Calculations on the etch step *GaF + F2(g) → *GaF-F + F (on 1 As), where F is shared with Ga (F2 splitting its F-F bond; once the site has reacted with 1 F2) on (110) face of GaAs with no preadsorbed species (1.35 nm² cell) with HSE06-D3(BJ)//r²SCAN+rVV10 (remark: not checked against measurements) yield an adsorption energy before reaction (negative if bound) of -0.06 eV and a reaction energy (from the separated reactants to the product) of -5.20 eV.
Calculations on Y on Al's site in wurtzite AlN (P63mc) (net spin 1 μB at charge +1 and 0 μB at charge 0) with DD-r²SCAN (remark: such barriers missed their lab check, and real ones can be far lower) yield a classical capture barrier from the configuration-coordinate curves (hole capture at charge 0) of 0.01 eV and a Marcus capture barrier (hole capture at charge 0) of 0.01 eV.
Calculations on an excess nitrogen atom in a-Ir₄₅Ta₅₅ (mean over cells, most stable site half filled in equilibrium with ideal N2 gas) with DFT (r2SCAN) (remark: not checked against measurements; a learned potential made the glass) yield a log10 of the gas pressure in bar (25 °C) of -79.4, a log10 of the gas pressure in bar (100 °C) of -61.6 and a log10 of the gas pressure in bar (400 °C) of -30.2.
With PBEsol on rescaled r²SCAN geometries, we obtain for a substrate-free layer, 1.16 nm thick, parallel to the (101) plane of HfAl₃ (I4/mmm, no. 139) (D022 structure, 13 atomic layers, both faces Al-terminated and cut 0.90 Å above the next Al layer) (remark: partly reconstructed from the ideal cut) a density of states at the Fermi level of 0.275 states/(eV atom).
Calculations on (0001) cleavage of Mg (magnesium) (P6₃/mmc, no. 194) (cut between atomic planes 2.57 Å apart) with DFT (r2SCAN) yield a traction (at a rigid opening of 1.05 Å) of 6.33 GPa, a traction (at a rigid opening of 1.4 Å) of 4.37 GPa, a traction (at a rigid opening of 1.9 Å) of 2.48 GPa, a traction (at a rigid opening of 2.6 Å) of 1.17 GPa and a traction (at a rigid opening of 3.6 Å) of 0.36 GPa.
With RPBE, we obtain for Ti₅Si₃ (pentatitanium trisilicide) (P6₃/mcm, no. 193) (Mn5Si3-type structure, in shear on (01-10) along [0001], other stresses relaxed) (remark: the same calculation in r2SCAN missed its lab check) an ideal shear strength (first peak of the true stress) of 16.1 GPa.
Calculations on C on N's site next to a vacancy of N in BN (F-43m) (in the lowest form on its migration path) with DFT (PBEsol) (remark: not checked against measurements) yield a relaxation volume (charge 0) of 0.7 Å³.
Calculations on a vacuum-separated Hf₀.₅Zr₀.₅O₂ (001) slab containing 6 cation planes and constructed from the antipolar orthorhombic structure (space group Pbca) (indexed on a 10.0 × 5.2 × 5.1 Å cell, Hf and Zr in alternate planes, at +1.5% biaxial strain, bare) with LDA on r²SCAN+rVV10 geometries (remark: not checked against measurements; it may have no barrier to the lower form; only metastable) yield a surface energy (mean of both faces, relative to the equally strained crystal) of 1.94 J/m2, an energy relative to the bulk monoclinic (P21/c) phase without strain of 617.5 meV per cation and a magnitude of the difference between its faces' vacuum levels of 0.00 eV.
With rev-vdW-DF2, we obtain for the band of the Ge-S stretch of SH bonded to Ge (2 modes per cell) at the reacting site before the step S-H* + SiMe3(NMe2) → S-SiMe3* + HNMe2 on Ge(100)-(2×1), with one SH and one H on each dimer, and every SH on the same side of the row (1.3 nm² cell) (remark: not checked against measurements) an infrared intensity (per cell, field normal to the surface) of 9.1 km/mol.
Calculations on Rh migration by the vacancy mechanism in TiSi2 (Cmcm) (on Ti's site, paired with a vacancy of Ti, axes a < c < b) with RPBE on r²SCAN geometries (remark: not checked against measurements) yield a solute-vacancy binding energy (positive if they attract) of 0.10 eV.
Calculations on an O atom (bonded to 3 Ga; 2.73 Å from the defect) at an O vacancy (charge 0; the missing O was bonded to 3 Ga; nearest metals Ga at 1.5 Å, Ga at 1.5 Å, Ga at 3.4 Å, Ga at 3.7 Å and Ga at 3.7 Å) in amorphous In-Ga oxide (In:Ga = 1:5) with LAK on r²SCAN geometries (remark: such values missed their lab check; a learned potential made the glass; includes a lasting rearrangement of the glass) yield a quadrupole coupling C_Q of ¹⁷O of 5.62 MHz.
Calculations on c-BN:Se (F-43m) with Se_N on 6.25% of N sites, 5.3×10²¹ cm⁻³ (periodic array of neutral dopants, at the undoped r2SCAN lattice, no spin-orbit coupling) with LAK on r²SCAN geometries (remark: not checked against measurements) yield a mean energy of the Se d level in the conduction band (above the valence band edge) of 8.16 eV, a bottom of the Se d level in the conduction band (above the valence band edge) of 7.98 eV, a top of the Se d level in the conduction band (above the valence band edge) of 8.43 eV, a filling of the Se d level in the conduction band of 0.0 % and a share on Se of the Se d level in the conduction band of 32 %.
With r²SCAN ΔSCF on r²SCAN+rVV10 geometries, we obtain for a surface Ir atom (bonded to 9 Ir, and to Cl of the adsorbate; 1.2 Å below the adsorbate-free surface's top heavy atom; one of 2 alike) beside reacted NbCl5 (split into Cl4Nb (on Ir and O) and Cl (on Ir)) on Ir(111)-(2×2) with 0.25 ML of O in fcc sites (coverage 0.98 per nm²) (remark: its lab check passed, but had no case like this; other products may be lower) a core-level Ir 4f7/2 binding energy (from the Fermi level, calibrated to one measured line) of 60.62 eV, a core-level Ir 4f7/2 binding-energy shift (relative to the substrate's own line) of -0.19 eV, an initial-state part of the Ir 4f7/2 shift (relative to the substrate's own line) of -0.22 eV and a final-state (screening) part of the Ir 4f7/2 shift (relative to the substrate's own line) of 0.03 eV.
With DFT (r2SCAN), we obtain for the W_Si substitutional defect at the (101) twin boundary in MnP-type NiSi (one solute atom per 1.01 nm²) (remark: not checked against measurements) a segregation energy from a substitutional site in bulk NiSi (negative if bound) (most stable site) of -1.39 eV.
Calculations on an O atom (bonded to 3 Al at 1.77 to 1.98 Å; 2.1 Å from the defect's centre; 4.7 Å into the amorphous Al2O3 from the interface) at an O vacancy (charge +2; 4.3 Å into the amorphous Al2O3 from the interface) in a stack of amorphous Al2O3 on amorphous InGaZnO4 with HSE06 ΔSCF (remark: atoms' shifts narrowly missed their lab check; one small model of the interface; includes a wider rearrangement of the stack) yield a core-level O 1s binding-energy shift (relative to the mean line inside the amorphous Al2O3 without the defect) of 0.41 eV.
With LDA on r²SCAN+rVV10 geometries, we obtain for an MFM capacitor at V = 0 (film: Pca21 Hf₀.₅Zr₀.₅O₂ (001), both electrodes: Mo (110)) (8 cation planes thick, ordered alloy, bcc Mo strained to fit the film, abrupt single-domain model, polarization counted from cubic fluorite, with Zr in place of all the outermost cations at its top interface) (remark: not checked against measurements) a difference between the polarities in the two interfaces' mean electron barrier (polarized up minus down) of 0.24 eV and an energy difference between the polarities (polarized up minus down) of -0.02 J/m².
With CCSD(T)//ωB97X-D3(BJ), we obtain for the gas-phase ion-pair formation e⁻ + MgCp(vinyl) → Mg(vinyl)⁺ + Cp⁻ + e⁻ (remark: not checked against measurements) a thermochemical threshold energy at 0 K of 8.61 eV.
With DD-r²SCAN, we obtain for the complex formed by oxygen at an interstitial site and a substitutional platinum dopant in Si (silicon) (in its lowest form at each charge) a lowest principal value of the elastic dipole (positive if it expands the crystal) (charge -1, Fermi level at the valence band top) of -3.1 eV, a middle principal value of the elastic dipole (positive if it expands the crystal) (charge -1, Fermi level at the valence band top) of 2.1 eV and a highest principal value of the elastic dipole (positive if it expands the crystal) (charge -1, Fermi level at the valence band top) of 19.7 eV.
Calculations on the reaction Ni(iPr-amd)2* → Ni(iPr-amd)* + iPr-amd* on Al-terminated NiAl(100) (iPr-amd: N,N'-diisopropylacetamidinate) with optB88-vdW//rev-vdW-DF2 (remark: the same calculation in rev-vdW-DF2 missed its lab check; the path may rise further; only an estimate, as no saddle converged) yield an energy of the transition state relative to the gas-phase reactant of -1.02 eV.
With DFT (r2SCAN), we obtain for W on Si sites at the (211) twin boundary in C11b MoSi₂ (one solute atom per 0.85 nm²) (remark: not checked against measurements) a segregation energy from a substitutional site in bulk MoSi2 (negative if bound) (most stable site) of -2.92 eV.
Calculations on aqueous [NbO(C2H4NO2)(C2H5NO2)(OH)2] (distorted octahedral, singlet, ligand bound by 1 amine N and 2 carboxyl O, protonated at amine N; ligand, in any protonation state: glycinate) with ωB97M-V/SMD//B3LYP-D4 with no outer waters yield a HOMO energy of -10.350 eV, a LUMO energy (may be a diffuse state) of 0.739 eV, a continuum solvation energy of -269.0 kJ/mol and a dipole moment of 25.27 D.
With DFT (PBEsol), we obtain for bcc Mo Σ5 (210)[001] symmetrical tilt grain boundary with Rh impurity (one solute atom per 0.89 nm²) (remark: only its sign in r2SCAN was checked against measurements; the fracture surfaces are metastable) a Rice-Wang change in the work of separation per solute atom (negative if embrittling) (solute at its most stable site on either fracture surface) of -0.36 eV.
With r²SCAN ΔSCF on r²SCAN+rVV10 geometries, we obtain for a Cl atom (in ClMoO2; bonded to Mo) of the adsorbed product of the step C-H* + MoO2Cl2 → C-MoO2Cl* + HCl on diamond(111), with one H on each top C atom (coverage 1.14 per nm²) (remark: its lab check passed, but had no case like this; the product may have lower forms; less sure, as electrons probably drifted into a level that the hole pulls down) a core-level Cl 2p3/2 binding energy (from the vacuum level of the adsorbate-free surface, calibrated to one measured line) of 203.43 eV.
With binary-encounter-Bethe (BEB) theory on Hartree-Fock orbitals with an ωB97M-V threshold, we obtain for gaseous GeH2(iBu) (name: dihydrido(isobutyl)germanium) (remark: this method missed its lab check) a peak total electron-impact ionization cross section of 15.0 Å².
With DFT (r2SCAN), we obtain for a substrate-free layer, 1.6 nm thick, parallel to the (110) plane of Ta₂Si (ditantalum silicide) (I4/mcm, no. 140) (15 atomic layers, both faces Ta-terminated and cut 0.75 Å above the next Si layer, 300 K, current along [1-1-1]) (remark: not checked against measurements) a ballistic conductance per width (Fermi level shifted by -0.2 eV) of 10.8 G₀/nm, a ballistic conductance per width (Fermi level shifted by -0.1 eV) of 11.8 G₀/nm, a ballistic conductance per width (Fermi level shifted by +0.1 eV) of 8.59 G₀/nm and a ballistic conductance per width (Fermi level shifted by +0.2 eV) of 8.75 G₀/nm.
With ωB97X-D3(BJ), we obtain for the gas-phase formation of Cu(OOH) and HI from CuI and H₂O₂ by protonolysis a reaction entropy at 298 K and 1 bar of 8.0 J/(mol K) and a zero-point contribution to the reaction enthalpy of -15.2 kJ/mol.
Calculations on [Ru(C₂H₇NO)₂(H₂O)₂]2+ in water (octahedral, singlet, ligand bound by 2 alcohol OH and 2 amine N, protonated at coordinated alcohol O ×2; ligand, in any protonation state: ethanolamine) with B3LYP-D4/C-PCM with no outer waters yield a highest harmonic wavenumber of 3819 cm-1.
Calculations on an O atom (bonded to 1 Ga and 3 Zn; 3.04 Å from the defect) at an O vacancy holding two H (charge +2; as one H on metal and a hydroxyl; the missing O was bonded to 4 Zn; nearest metals Zn at 1.8 Å, Zn at 2.1 Å, Zn at 2.7 Å, Zn at 2.9 Å and Ga at 3.5 Å) in amorphous indium gallium zinc oxide with an atomic ratio of In:Ga:Zn = 1:3:6 with DFT (r2SCAN) (remark: not checked against measurements; a learned potential made the glass; without the cell's charged background, about 0.2 eV higher per unit of positive charge; with the core hole its sign may differ) yield an initial-state O 1s binding-energy shift (relative to its element's mean in the defect-free film) of -0.24 eV and an initial-state O 1s binding-energy shift (relative to the same atom without the defect) of 0.20 eV.
Calculations on the complex formed by tungsten incorporated on the hafnium sublattice and carbon incorporated on the oxygen sublattice in baddeleyite-type hafnia (charge -1, spin 1/2, on the O site with 4 Hf at a mean 2.20 Å, about C1 symmetry, nucleus: Hf with 6 O at 2.06 to 2.24 Å and 1 C at 2.29 Å, 3.53 Å from the atom with the most spin) with PBEsol on HSE06 geometries yield a net spin on the atom (in its Voronoi cell) of -0.004 electrons.
With hybrid DFT (HSE06), we obtain for a Si dangling bond (backed by two Si and one Ge, a model of the Pb1 centre) with added S near the interface of SiO₂ on Si₀.₇₅Ge₀.₂₅(001) strained to the silicon lattice (1.0 Å into the Si0.75Ge0.25 from interface 1) (remark: one site in one model; the site was built around H, so may be tight; a lower structure may be missing; the passivant also bonds to other atoms; its rebonding leaves an atom further out short of a bond; its depth differs with its charge; not checked against measurements) a binding energy (positive if bound) relative to a free S atom (charge +1 before and after) of 4.22 eV, a binding energy (positive if bound) relative to a free S atom (charge 0 before and after) of 4.08 eV, a binding energy (positive if bound) relative to a free S atom (Fermi level at the VBM of Si0.75Ge0.25) of 4.10 eV and a binding energy (positive if bound) relative to a free S atom (Fermi level at mid-gap of Si0.75Ge0.25) of 4.08 eV.
Calculations on a parallel heterobilayer of MgCl₂ on ZrS₂ with AbC AbC stacking (sites lettered from the bottom, anions in capitals, strained to a common lattice) with DFT-LDA (remark: not checked against measurements) yield an interlayer spacing between the facing atomic planes of 2.897 Å, an electrostatic potential step (vacuum above minus below) of 136.0 mV, an interlayer shear mode of rigid layers of 21.8 cm-1 and an interlayer breathing mode of rigid layers of 43.5 cm-1.
Calculations on gaseous CHClBrI (name: bromochloroiodomethane) with G0W0@ωB97X-D3(BJ)//ωB97X-D3(BJ) (remark: not checked against measurements) yield a binding energy of occupied level 9 (counted from the highest, with levels of like energy grouped) of 20.3 eV, a binding energy of occupied level 10 (counted from the highest, with levels of like energy grouped) of 22.7 eV, a binding energy of occupied level 11 (counted from the highest, with levels of like energy grouped) of 25.2 eV and a binding energy of occupied level 12 (counted from the highest, with levels of like energy grouped) of 27.7 eV.